Simulation summary

A two-dimensional structure of orthorhombic OsOF₃ (Cmcm) (2 layers) was studied in rVV10, where its cleavage energy Ecl equals 0.55 J m-2.
trigonal Ru₃CuAl₂(112̄0) surface (P3̄m1) (8.4 Å film) was studied in HISS, where its computed bandgap energy equals 0.00 eV.
Substitutional silicon on the boron site (Si(B)) in triclinic In₄GaBAs₆ (P1) (1 in 4) was studied in r2SCAN, where its lattice constant a equals 4.139 Å, its b-axis length equals 8.209 Å, its c lattice constant equals 9.338 Å, its average bond length at the dopant site (4 nearest neighbors) equals 2.509 Å and its change in cell volume per atom equals 1.387 %.
A (100)-oriented slab of Ag₂Sn (about 7 Å thick, with Zr for the outermost Sn) was studied in r2SCAN, where its E_vac − EF equals 3.63 eV.